Calculated properties

r2SCAN+rVV10 run on P42/nmc-phase Hf0.25Zr0.75O2 whose cation sites are 3.12% Sr and whose O sites are 1.56% vacant, the vacancies compensating the dopant, σ = 0, single SQS configuration, Zr24Hf7SrO63 finished: mean Bader charge of O = -1.35 e